1. anatase-type ZrO2, (001) in-plane biaxial strain of -1.5%: SCAN strain-induced change in total energy 5.674 meV/atom, ⟨σ∥⟩ (tension positive) -3.985 GPa
2. HfWO5 (Pmn21), -1.5% uniaxial strain along [001]: DFT (r2SCAN) strain-induced change in total energy 2.240 meV/atom, longitudinal stress in uniaxial tension (+) or compression (−) -3.256 GPa
3. Bi2Sb (C2/m), +1% uniaxial deformation along [001]: DFT-PBEsol strain-induced change in total energy 0.313 meV/atom, longitudinal stress in uniaxial tension (+) or compression (−) 0.229 GPa
4. RuCoNi2Si8 (P4mm), (100) in-plane biaxial strain of -1.5%: PET-OMat-S (machine-learned potential) strain-induced change in total energy 4.018 meV/atom, ⟨σ∥⟩ (tension positive) -3.237 GPa
5. PbBi2Se4, sheet, +1% uniaxial strain in its plane, at right angles to a shortest lattice vector: DFT (r2SCAN) strain-induced change in total energy 0.541 meV/atom, uniaxial stress as force per unit width (positive for tension) 0.849 N/m
6. HfO2 (Pca2_1), +3% (001) biaxial strain, out-of-plane dimension fixed: PET-OMat-S (machine-learned potential) strain-induced change in total energy 23.37 meV/atom, ⟨σ∥⟩ (tension positive) 6.224 GPa
7. GaAlP2 (R3m), +3.6% (0001) biaxial strain, out-of-plane dimension fixed: PET-OMAD-S (machine-learned potential) strain-induced change in total energy 30.25 meV/atom, ⟨σ∥⟩ (tension positive) 6.145 GPa
8. GaB3N2P2 (Imm2), +0.8% biaxial strain in the (010) plane: GFN1-xTB (tight binding) strain-induced change in total energy 1.614 meV/atom, ⟨σ∥⟩ (tension positive) 2.285 GPa
9. BaCa2PbO (P4/mmm), (100) in-plane biaxial strain of +1%: DFT-PBEsol strain-induced change in total energy 1.188 meV/atom, ⟨σ∥⟩ (tension positive) 0.685 GPa
10. Sr3ZrTi2O9 (P4/mmm), (110) in-plane biaxial strain of +1%: DFT (r2SCAN) strain-induced change in total energy 2.575 meV/atom, ⟨σ∥⟩ (tension positive) 3.445 GPa
11. In2GaP3 (Imm2), +6.75% shear strain between [010] and [001]: DFT (LDA) strain-induced change in total energy 17.08 meV/atom, shear stress component 3.504 GPa
12. LiIrAu (Imma), -3.6% axial strain along [100] at fixed cross-section: DFT-PBEsol (remark: doubtful) strain-induced change in total energy 24.98 meV/atom
13. L12 Pd3Fe, (001) in-plane biaxial strain of +1.2%: MEAM (force field) strain-induced change in total energy 1.797 meV/atom, ⟨σ∥⟩ (tension positive) 1.640 GPa
14. La2ScAlO6 (R-3), -0.8% biaxial strain in the (0001) plane: SevenNet-l3i5+D3(BJ) (machine-learned potential) strain-induced change in total energy 1.758 meV/atom, ⟨σ∥⟩ (tension positive) -2.943 GPa
15. SbAsN2, sheet, +1.5% biaxial strain in its plane: PET-MAD-S 1.6+D3(BJ) (machine-learned potential) strain-induced change in total energy 3.810 meV/atom, mean in-plane 2D stress (positive = tensile) 1.261 N/m
16. Pd2SnGe (Pmn2_1), -3% axial strain along [100] at fixed cross-section: PET-OMat-S (machine-learned potential) strain-induced change in total energy 6.606 meV/atom, longitudinal stress in uniaxial tension (+) or compression (−) -4.015 GPa